Computed values

hcp Mg (P63/mmc), +2% biaxial strain in the (0001) plane, other dimensions held / PW91 / DOS near E_F (about ±0.2 eV) 0.431 states/eV per atom / average v_F 10.05 10⁵ m/s / elastic strain energy 4.171 meV per atom / mean in-plane stress σ_∥ (positive = tensile) 1.459 GPa
NaMg14Ta (P-6m2, hexagonal) / PBEsol / volume 22.0 A^3/atom
GaBNSb (P-6m2) / PBE+D3(BJ) (remark: doubtful) / DOS near E_F (about ±0.2 eV) 0.030 states/eV per atom
Eu3Ir3Sb4 (I-43d, cubic) / PBE+U / ΔH_f -0.51 eV/atom
MgZn2O3 (Cm, monoclinic), biaxially strained by -0.8% in the (001) plane / LDA / longest O–neighbour distance in the first coordination sphere 1.960 Å / strain along the (001) plane normal 0.868 %
PtNi3Ge4 (Pm, monoclinic), biaxially strained by +4.5% in the (001) plane / r2SCAN / electronic density of states at the Fermi level N(E_F) 0.285 states/eV per atom
Ni5Au2 (C2/m), -2% biaxial strain in the (001) plane / PBE / longest Ni–neighbour distance in the first coordination sphere 2.749 Å / strain along the (001) plane normal 2.642 %
PbCdI4 (R-3m, rhombohedral) / PBE+rVV10L / harmonic average of the effective mass of holes over crystal directions 1.121 mₑ